Calculations on SnTiS4 (Imma) (under uniaxial strain of +1% in the [001] direction, other dimensions fixed) with DFT (PBE) yield a strain energy of 0.283 meV per atom and a uniaxial stress σ (positive in tension) of 0.574 GPa.

Calculations on CuCrTiS4 (Imma) (+0.5% biaxial strain in the (100) plane) with MACE-MPA-0 (machine-learned potential) yield a strain energy of 0.457 meV per atom and a mean in-plane stress (negative in compression) of 0.823 GPa.

With MACE-MPA-0 (machine-learned potential), we obtain for In2NAs (Pmn2_1) (+3.6% biaxial (001) strain at constant perpendicular cell length) a strain energy of 28.37 meV per atom and a mean in-plane stress (negative in compression) of 5.450 GPa.

Calculations on SnCaNa2O4 (C2/m) (+1.6% biaxial (010) strain at constant perpendicular cell length) with PET-OMAD-S (machine-learned potential) yield a strain energy of 3.481 meV per atom and a mean in-plane stress (negative in compression) of 2.635 GPa.

With MACE-MPA-0 (machine-learned potential), we obtain for a sheet of ZrTiSn2S8 (-3% biaxial strain in its plane) a strain energy of 20.14 meV per atom and an average in-plane stress σ_2D (+ tensile, − compressive) of -2.910 N/m.

With GFN1-xTB (tight binding), we obtain for In6N5P (P3m1) (-1.6% biaxial strain in the (0001) plane) a strain energy of 3.491 meV per atom and a mean in-plane stress (negative in compression) of -1.859 GPa.

With DFT (PBE), we obtain for HfZr (P-6m2) (+2% biaxial strain in the (0001) plane) (remark: doubtful) a strain energy of 10.19 meV per atom.

With DFT (PBEsol), we obtain for tetragonal indium monotelluride (I4/mcm) (under +6.75% shear between [001] and [100]) a strain energy of 8.005 meV per atom and a shear stress of 1.216 GPa.

Calculations on Al3IrRu4NbTi (Amm2) (-1.5% (100) biaxial strain) with DFT (PBEsol) yield a strain energy of 8.195 meV per atom and a mean in-plane stress (negative in compression) of -5.890 GPa.

With PET-OMat-S (machine-learned potential), we obtain for ReVNb2 (P2/m) (uniaxial strain ε = +2% along [010]) a strain energy of 3.227 meV per atom and a uniaxial stress σ (positive in tension) of 3.200 GPa.

Calculations on NiCoRu2Si8 (Cm) (uniaxial strain ε = +2% along [010]) with PET-OMat-S (machine-learned potential) yield a strain energy of 2.501 meV per atom and a uniaxial stress σ (positive in tension) of 2.901 GPa.

With DFT (PBEsol), we obtain for M'-yttrium tantalate (P2/c) (-1.5% (001) biaxial strain) a strain energy of 5.316 meV per atom and a mean in-plane stress (negative in compression) of -4.511 GPa.

With CHGNet 0.3.0 (machine-learned potential), we obtain for SnInCuAu2 (P3m1) (-4.5% biaxial (11-20) strain at constant perpendicular cell length) a strain energy of 33.00 meV per atom and a mean in-plane stress (negative in compression) of -7.315 GPa.

Calculations on NiPdCoMn (Pmm2) (+0.75% (100) biaxial strain) with MACE-MPA-0 (machine-learned potential) yield a strain energy of 1.448 meV per atom and a mean in-plane stress (negative in compression) of 2.391 GPa.

Calculations on rhodochrosite (manganese carbonate) (-1% (10-10) biaxial strain) with MACE-MPA-0 (machine-learned potential) yield a strain energy of 1.013 meV per atom and a mean in-plane stress (negative in compression) of -1.485 GPa.

Calculations on Pd3Ni3GeSi2 (Pm) (+3% uniaxial strain along [100]) with PET-OMat-S (machine-learned potential) yield a strain energy of 2.973 meV per atom and a uniaxial stress σ (positive in tension) of 2.617 GPa.